G-Pr2Si2O7 by DFT (r2SCAN) -> E(VB) − E(VB−1) 0.00 eV
K3Ca2PaTe6 (C2/m) by r²SCAN+rVV10 -> E(VB) − E(VB−1) 0.00 eV
RbSrInCl6 (P-31c) by r²SCAN+rVV10 -> E(VB) − E(VB−1) 0.00 eV
C3H10CdCl2O2S (Pna21) by r²SCAN+rVV10 -> E(VB) − E(VB−1) 0.00 eV
Li3TbEr2Se6 (C2/m) by DFT (r2SCAN) -> E(VB) − E(VB−1) 0.00 eV
RbNdIn2I6 (R3) by r²SCAN+rVV10 -> E(VB) − E(VB−1) 0.78 eV
Sr2YBiO6 (P21/c) by DFT (r2SCAN) -> E(VB) − E(VB−1) 0.00 eV
Rb3I2Br (Immm) by r²SCAN+rVV10 -> E(VB) − E(VB−1) 0.00 eV
C22H8F14N2O4 (P-1) by r²SCAN+rVV10 -> E(VB) − E(VB−1) 0.06 eV
C7H5NO5 (P-1) by r²SCAN+rVV10 -> E(VB) − E(VB−1) 0.04 eV
Na4VO4(OH) (Pnma) by DFT (r2SCAN) -> E(VB) − E(VB−1) 0.00 eV
Rb4H3Cl (Cmmm) by r²SCAN+rVV10 -> E(VB) − E(VB−1) 0.37 eV